Computed values

crystal	system	functional	remark	frozen-orbital (initial-state) W 4f binding-energy shift w.r.t. the average in the interior of the electrode [eV]
amorphous Al2O3 layer contacted on both sides by W(110)	model's only W atom bonded to eight W, two Al and one O in the electrode in a stack	PBEsol on r2SCAN geometries	atoms' shifts narrowly missed their lab check; one small model of the interface; the stack has a lower, rebuilt form	0.21